non-crystalline Al₂O₃ carrying 7.2 OH per nm² of surface, C atom (in CH3; bonded to 3 H, and to Al of the surface) of reacted AlMe3 (split into C2H6Al (on O) and CH3 (on Al)), adsorption density 0.90 nm⁻² | r²SCAN ΔSCF on r²SCAN+rVV10 geometries (remark: not checked against measurements; one small patch, and a learned potential made the glass; the surface is metastable, as it has a lower form; other products may be lower) | C 1s BE shift from the vapor-phase AlMe3 value for C with bonds to 3 H and Al -1.82 eV | initial-state term of the carbon 1s core-level shift (CLS), taking carbon bonded to 3 H and Al in an isolated Al(CH₃)₃ molecule as zero -0.87 eV | final-state (screening) part of the C 1s shift (relative to C bonded to 3 H and Al in gaseous AlMe3) -0.95 eV